Simulation summary

| Formula | Space group | Functional | Remark | Mean electron mass [electron masses] |
|---|---|---|---|---|
| Li2CdSnS3Se | Cm | WC | - | 0.22 |
| Na2PbOTe | P4/mmm | vdW-DF2 | - | 0.14 |
| BiSc3In2N6 | P3m1 | DFT (r2SCAN) | - | 0.52 |
| Al5P3AsSb | R3m | DFT (r2SCAN) | - | 0.34 |
| BaAl2Se4 | I4/m | DFT (r2SCAN) | - | 0.51 |
| CdSb2 | Pna21 | PBEsol+D3(BJ) | - | 0.11 |
| Hg4C4PN7 | P1 | rVV10 | doubtful | 1.53 |
| TiSiO4 | Cmmm | LDA+U | - | 0.88 |
| Cs2NbO3F | I4mm | DFT (PBEsol) | doubtful | 0.43 |
| B2NP | R3m | TASK | - | 0.38 |
| Al3As2Sb | I-4m2 | mTASK | doubtful | 0.34 |
| KIn4I5 | I4/m | DFT (r2SCAN) | - | 0.36 |
| Ca4ZnCdAs4 | Cm | DFT (PBEsol) | doubtful | 0.13 |
| TlK2InCl4 | P2/m | DFT (r2SCAN) | - | 0.50 |
| LuSbO4 | C2/c | DFT (r2SCAN) | - | 0.36 |
| YLu2F3Br6 | C2/m | HSE06+D3(BJ) | - | 0.64 |